Calculated properties

r²SCAN gives Hf₃Mo₂Ag [P4/mmm] a number of electrons in occupied 5d states per Hf atom of 3.0, a mean energy of the filled hafnium 5d states measured from the Fermi level of -1.79 eV, a number of electrons in occupied 4d states per Mo atom of 5.4, a mean energy of the filled molybdenum 4d states measured from the Fermi level of -1.56 eV, a number of electrons in occupied 4d states per Ag atom of 9.7 and a mean energy of the filled silver 4d states measured from the Fermi level of -5.53 eV.
r²SCAN predicts that Sc₂AlB₆ [P6/mmm] has an unsigned quadrupole coupling constant (QCC) of Al of 3.32 MHz, a highest Al NQR frequency of 0.997 MHz, a boron electric field gradient (V_zz) of 0.87 ×10²¹ V/m², a η_Q(B) of 0.57, an unsigned quadrupole coupling constant (QCC) of B of 0.849 MHz and a highest B NQR frequency of 0.447 MHz.